DFT results

crystal; space group; case; method; remark; result
m-HfO2; -; sulfur incorporated on the oxygen sublattice neighboring strontium incorporated on the hafnium sublattice, charge +1, spin 1/2, on the O site with 3 Hf at a mean 2.08 Å, about C1 symmetry; DFT-HSE06; this charge is never the stable one; "N↑ − N↓ summed over all Hf atoms 0.01 electrons; N↑ − N↓ summed over all O atoms 0.48 electrons; N↑ − N↓ summed over all S atoms 0.48 electrons; N↑ − N↓ summed over all Sr atoms 0.02 electrons"
HfZrO4 (hafnium zirconium oxide); #7; magnesium incorporated on the hafnium sublattice neighboring tungsten incorporated on the hafnium sublattice, polar orthorhombic phase, Hf and Zr in alternate (001) planes, charge -2, spin 1, about C1 symmetry; PBEsol on HSE06 geometries; -; "N↑ − N↓ summed over all Hf atoms 0.04 electrons; N↑ − N↓ summed over all Mg atoms 0.00 electrons; N↑ − N↓ summed over all O atoms 0.47 electrons; N↑ − N↓ summed over all W atoms 1.37 electrons; N↑ − N↓ summed over all Zr atoms 0.11 electrons"